Simulation summary

When CuZnO₂ in F4̄3m is calculated with revPBE, the cell volume per atom is 12 Å3/atom.